First-principles data

Mg2Sc3MnS8 (space group R-3m) / HSE / largest single-site spin moment (m_max) 4.058 μB
Pt4GeTe5 (space group R-3m) / optB88-vdW / N(E) within ~0.2 eV of EF 0.454 states/eV per atom